DFT results

With rev-vdW-DF2, we obtain for a single chlorine solute atom on a substitutional site 4.5 Å below the (0001) surface of titanium (Cl displaced from the lattice site after relaxation) (remark: magnetic, but relaxed without spin; a whole plane shifted sideways, so it may depend on the slab's size) a h_Cl above the clean-surface top atomic plane of -3.96 Å, an off-site displacement of Cl of 0.89 Å, a distance between Cl and the closest Ti atom of 2.46 Å, a Bader effective charge of Cl of -1.04 e and a maximum atomic displacement d$_{max}$ in the host of 0.49 Å. With rev-vdW-DF2, we obtain for a single chlorine solute atom on a substitutional site 4.0 Å below the (110) surface of rhodium a h_Cl above the clean-surface top atomic plane of -4.38 Å, an off-site displacement of Cl of 0.43 Å, a distance between Cl and the closest Rh atom of 2.33 Å, a Bader effective charge of Cl of -0.33 e and a maximum atomic displacement d$_{max}$ in the host of 0.08 Å.